When a substitutional phosphorus impurity at the oxygen site (site 3 of 3) in rhombohedral Ba3La4O9 in R3 (1/18 substitution) is calculated with HSE06, the substitutional energy is 5.0 eV.
When a (10-10)-oriented surface of hexagonal Ti2RuAl3 in P6_3/mmc (8.8 Å slab) is calculated with HISS+SOC (remark: doubtful: it includes the strain energy of another functional's geometry), the γ_surf is 1.8 J m⁻².
When a substitutional platinum impurity at the rhodium site in tetragonal HfRh2Ga in I4/mmm (1/16 substitution) is calculated with PET-OMat-S (machine-learned potential), the substitutional energy is 0.0 eV.
When WRu5 in P-62m is calculated with HSE06, the density of states within about 0.2 eV of the Fermi energy is 0.584 states/eV per atom.
We ran PBEsol on Si substituting for Ga in a sheet of Mn2Ga2Se5 (12.5% Si) (remark: not the ground state; doubtful) and found that its WF is 3.8 eV.
We ran r2SCAN on a substitutional copper impurity at the platinum site (site 1 of 3) in monoclinic PtPdSi in Pm (1/12 substitution) and found that its unit-cell edge length a is 6.417 Å, its cell length b is 3.535 Å, its lattice parameter c is 6.498 Å, its average distance from the dopant site to its 4 nearest neighbors is 2.439 Å and its per-atom volume change ΔV/V0 is -0.792 %.
When a (1 0 0)-oriented surface of tetragonal RbLiSe in P4/nmm (11.4 Å slab) is calculated with vdW-DF-C09, the IP is 3.8 eV.
When monoclinic TaNbAs2 in Pc is calculated with HISS, the mean atomic volume is 17 Å^3/atom.
When a neutral copper-on-cadmium antisite in cubic YbCu4Cd in F-43m (vs. pure elements, 24 atoms/cell) is calculated with HSE06 (remark: doubtful: it includes the strain energy of another functional's geometry), the defect formation energy is 0.5 eV.
We ran LDA on a neutral Ag vacancy in AgF2H in R-3m (32-atom cell, from the pure elements) (remark: doubtful: it includes the strain energy of another functional's geometry) and found that its defect formation energy is 0.2 eV.
When a (1 1 0)-oriented surface of tetragonal TaPdZn2 in P4/mmm (10.1 Å slab) is calculated with MS-PBEl, the density of states within about 0.2 eV of the Fermi energy is 0.578 states/eV per atom.
We ran TM on a (11-20)-oriented surface of rhombohedral BaMgAgGa in R3m (9.4 Å slab) (remark: doubtful: it includes the strain energy of another functional's geometry) and found that its γ_surf is 0.8 J m⁻².
We ran PBEsol on a substitutional copper impurity at the gold site (5-fold site) in orthorhombic Sr2Au3Sn4Ge in C222 (1/9 substitution) and found that its density of states within about 0.4 eV of the Fermi energy is 0.343 states/eV per atom.
We ran r2SCAN on a (1 0 0)-oriented surface of monoclinic Nb2WMo8 in C2/m (7.8 Å slab) and found that its density of states within about 0.2 eV of the Fermi energy is 0.909 states/eV per atom.
When a neutral missing tellurium atom in monoclinic TeOSe in P2_1/m (24 atoms per supercell) is calculated with r2SCAN+D3(BJ), the avg. 1NN radial relaxation around the defect (+ outward, − inward) is 0.891 Å and the displacement d_max of the most displaced host atom is 0.892 Å.
When a neutral zirconium-on-titanium antisite in tetragonal ZrTiN2 in I4_1/amd (vs. pure elements, 32 atoms/cell) is calculated with HSE06 (remark: doubtful: it includes the strain energy of another functional's geometry), the defect formation energy is -0.3 eV.
When a neutral missing titanium atom (site 2 of 2) in rhombohedral Ti2WNb2C5 in R3m (vs. pure elements, 40 atoms/cell) is calculated with MACE-MPA-0 (machine-learned potential), the defect formation energy is 5.9 eV.
When the (100) surface of TiRhPtZn in I-4m2 (6.0 Å film) is calculated with PBEsol, the calculated bandgap energy is 0.0 eV.
When a substitutional gold impurity at the aluminum site in hexagonal Ti3AlC2 in P6_3/mmc (12.5% Au-doped) is calculated with PBEsol, the density of states within about 0.4 eV of the Fermi energy is 0.365 states/eV per atom.
We ran rev-vdW-DF2 on a sheet of ZrTeSe4 in P2/m (1 layer) and found that its energy of cleavage is 0.3 J m⁻².
When a (1 1 0)-oriented surface of monoclinic Bi3Sb2Te2 in C2/m (8.5 Å slab) is calculated with r2SCAN, the avg. NN distance rNN is 2.886 Å, the geometric slab thickness excluding atomic radii is 7.614 Å and the minimum atomic pair distance r_min is 2.831 Å.
When orthorhombic CaAu2Zn5 in Immm is calculated with PBEsol, the density of states within about 0.4 eV of the Fermi energy is 0.385 states/eV per atom.
We ran PBEsol on rhombohedral BaSr2La4O9 in R3 (remark: doubtful) and found that its hole effective mass mh* harmonically averaged over directions is 1.850 m₀.
We ran PBEsol on a (11-20)-oriented surface of hexagonal EuAuAs in P6_3/mmc (8.8 Å slab) and found that its WF is 3.6 eV.